First-principles data

[HSE06 on r²SCAN geometries] low-density a-InGaZnO4 (ρ = 5.53 g/cm³), Zn atom (bonded to 4 O; 2.47 Å from the defect) at an O vacancy holding one H (charge -1; as H on metal; the missing O was bonded to 1 In and 2 Zn; nearest metals Zn at 1.2 Å, In at 1.9 Å, Zn at 2.1 Å, Ga at 3.1 Å and Zn at 3.7 Å) (remark: such values missed their lab check; a learned potential made the glass; metals trap two of the electrons, and in HSE06 such forms are almost never as stable as charge +1; includes a lasting rearrangement of the glass): nuclear quadrupole coupling constant C_Q of ⁶⁷Zn = 35.9 MHz
[B2GP-PLYP-D3(BJ)//ωB97X-D3(BJ)] reaction TaF3(OH)(g) + e⁻ → TaF3⁺(g) + OH(g) + 2e⁻ (remark: not checked against measurements): thermochemical threshold Eth(0 K) = 12.93 eV
[r²SCAN] rock-salt ZrN, boron interstitial, in the lowest form on its migration path (remark: a rival form or path lies close; not checked against measurements): algebraically smallest eigenvalue of Pij, the elastic dipole tensor (positive if the crystal expands) = 13.3 eV, middle principal value of the elastic dipole tensor Pij (positive = expands the crystal) = 26.8 eV, P1 (elastic dipole principal values ordered P1 ≥ P2 ≥ P3, positive for dilatation of the crystal) = 26.8 eV
[ωB97M-V//r²SCAN+rVV10] amorphous Ta2O5 with 4.7 OH per nm², reaction C5H7O2* + H* → Hacac at a full inhibitor layer of acetylacetone (enol) (bound by Hacac + OH* → C5H7O2* + H2O; 3.1 per nm²), 1.27 nm² cell (remark: r2SCAN+rVV10 missed its lab check on layers' densities and losses; one patch of a glass that a learned potential made; other bonds change too; the slab has a lower form): ΔE_rxn (separated products) = 1.26 eV
[RPBE on rescaled r²SCAN geometries] additional Cl atom in a-Ru50Ta50, in one cell, at the most stable site, with nearby atoms Ta 2.41, Ta 2.45, Ru 2.48, Ta 2.53, Ta 2.57, Ta 2.66 Å away, without zero-point energy (remark: not checked against measurements; a learned potential made the glass): incorporation energy per atom at the most stable site (Cl2 gas reference) = 1.18 eV
[r²SCAN+rVV10 + SOC] Cu atom occupying the B lattice site of a freestanding h-BN single layer (remark: such values missed their lab check): (0/-) level relative to the valence band maximum = 2.65 eV, ε(0/-1) vs. vacuum = -3.39 eV
[scalar-relativistic PBE0] isolated neutral Ir–Pb atom pair, lowest electronic state found, spin-unrestricted (remark: unlike r2SCAN's): difference between the numbers of majority- and minority-spin electrons at 0.45 Å = 3
[rev-vdW-DF2//r²SCAN+rVV10] β-ZrF4 (100) facet, reaction Zr* + F* + HCl(g) → ZrCl* + HF(g) at a top Zr atom (originally bonded to 6 F), 1.54 nm² cell (remark: not checked against measurements): energy of reaction for ligand uptake = 0.27 eV
[r²SCAN] the bcc Mo(110) / 4 atomic planes of rock-salt TaN(001) / bcc Mo(110) junction, listed from the bottom up, matched at 7:5:7 surface cells, strained by up to 0.9%, each crystal's close-packed rows turned from the last one's by 9° then 9° (remark: an idealized interface): areal Bader charge density of the bottom Mo = -0.4 e/nm², total Bader net charge of the TaN divided by cross-sectional area = 0.7 e/nm², top Mo net Bader charge per unit interface area = -0.4 e/nm²
[HSE06 ΔSCF on r²SCAN+rVV10 geometries] α-cristobalite SiO2(101) with 4.9 single silanols per nm², C atom (in a molecule with no bond to the surface; bonded to 3 H and O) of intact adsorbed Hf(MeCp)2Me(OMe), coverage 0.61 per nm² (remark: not checked against measurements): core-level C 1s binding-energy shift (relative to C bonded to 3 H and O in gaseous Hf(MeCp)2Me(OMe)) = -0.16 eV
[harmonic transition-state theory on r²SCAN+rVV10//rev-vdW-DF2] the reaction CH2C(C)CH2* → CH2CC* + CH2* on Ru(10-11) (remark: the same calculation in rev-vdW-DF2 missed its lab check on barriers): log10 of the forward rate constant in s⁻¹ at 200 °C = 6.1, log10 of the forward rate constant in s⁻¹ at 300 °C = 7.4, log10 of the forward rate constant in s⁻¹ at 400 °C = 8.3, log₁₀(k_−1/s⁻¹), reverse step, per site with θ = 1 for each reacting adsorbate, T = 300 °C = 4.8
[detailed balance with unit sticking on r²SCAN+rVV10//rev-vdW-DF2] Si(CH3)3(N(C(CH3)(NCH3))(CH3)) adsorbed on the (111) surface of iridium (remark: the same calculation in rev-vdW-DF2 missed its lab check on binding energies): lg(k_des/s⁻¹) at T = 200 °C = -3.4, lg(k_des/s⁻¹) at T = 300 °C = 1.0, lg(k_des/s⁻¹) at T = 400 °C = 4.2
[r²SCAN] monoclinic HfO2 (P21/c), hafnium vacancy defect, net spin 1 μB at charge -1 and 0 μB at charge -2, in a metastable form at charge -1 (remark: one charge is never the lowest (negative U); such barriers missed their lab check, and real ones can be far lower): classical activation energy for electron capture at charge -1, from the CC diagram = 0.98 eV
[GGA-PBEsol] polar orthorhombic Hf0.5Zr0.5O2 (space group 29) with cation-site Mg at 3.12% and compensating O vacancies on 1.56% of the O sublattice, (111) film at +1% biaxial strain, one quasi-random Zr16Hf15MgO63 cell (remark: not checked against measurements): calculated VBM–CBM gap (counting any defect levels) = 3.66 eV
[r²SCAN-D4//ωB97X-D3(BJ)] gas-phase formation of the bare Zr⁺ ion via e⁻ + Zr(NH2) → Zr⁺ + NH2 + 2e⁻ (remark: not checked against measurements; a ground state's spin is unsure; an atom's spin-orbit lowering may be too small): thermochemical threshold Eth(0 K) = 10.31 eV
[CCSD(T)//ωB97X-D3(BJ)] gas-phase dissociative ionization e⁻ + SnMe2Br2 → SnMeBr2⁺ + CH3 + 2 e⁻ (remark: not checked against measurements): thermochemical threshold Eth(0 K) = 10.46 eV